Computed values

RbCuTiN2 [P-4m2]
functional: PET-MAD-S 1.6 (machine-learned potential)
average volume per atom: 17 Å3/atom

LiPdSn2 [#225]
functional: LDA
average volume per atom: 18 Å3/atom

ordered Mg0.2Cd0.8O [#160]
functional: MACE-MPA-0 (machine-learned potential)
average volume per atom: 16 Å3/atom

Ba2Cu3LaO7 [#47], +1% equibiaxial strain in (001)
functional: PBEsol
average volume per atom: 14 Å3/atom

CuInSn [#107]
functional: LDA
average volume per atom: 20 Å3/atom

Fe3Ni5Pt2 [#12], +4.5% equibiaxial strain in (001)
functional: PET-OMat-S (machine-learned potential)
average volume per atom: 13 Å3/atom

Au2NiSn [#12], at 0.5 gigapascals
functional: PBEsol
average volume per atom: 17 Å3/atom

In5N2P3 [#8], -2% equibiaxial strain in (11-20)
functional: PET-OMat-S (machine-learned potential)
average volume per atom: 22 Å3/atom